silicon(001) slab, 15.0 Å film, hydrogen-capped by GGA-PBE → valence band maximum below the vacuum level 4.9 eV
WSSe (space group Cm), two-dimensional crystal, 2 layers by PBE+D3(BJ) (remark: doubtful) → valence band maximum below the vacuum level 5.1 eV